zinc-blende InP (space group F-43m), (110) surface, 8.4 Å film; PBE; E_vac − E_CBM: 4.02 eV; vs expt.: electron affinity = 4.38 eV (single crystal, (110) face, photoelectric threshold minus gap)